DFT results

Compound; Theory; Remark; ΔE_TS for atom permeation, referenced to the gas-phase atom [eV]; Transition-state energy of through-layer migration, adatom on the pristine layer as reference [eV]
isolated Y atom on defective free-standing ML 1H-MoTe2 (one V_Te, upper Te sublayer); RPBE on r²SCAN+rVV10 geometries; "the same calculation in r2SCAN+rVV10 missed its lab check; the highest hop lies on one face, not in the crossing"; -1.44; -0.13